First-principles data

crystal  space group  system  functional  lattice constant a [angstrom]  cell length c [angstrom]  average distance from the impurity site to the 4 nearest atoms [angstrom]  relative change in mean atomic volume [%]
AuCo₂Se₄  I4₁/amd  Te_{Se}, substituted fraction x = 1/16  PBEsol  7.168  10.13  2.517  1.385